First-principles data

DFT-PBEsol gives the junction of (0001)-oriented hcp titanium with (110)-oriented bcc molybdenum (the lowest in energy of 3 small samples, listed from the bottom up, matched at 14:15 surface cells, strained by up to 0.7%, close-packed rows parallel, with about 25% of the atoms exchanged at random between the two interfacial planes) (remark: the same calculation in r2SCAN missed its lab check; the mixing is imposed, and needn't be stable) a work of adhesion (between the lower Ti and the upper Mo, including the energy of unmixing) of 5.54 J/m².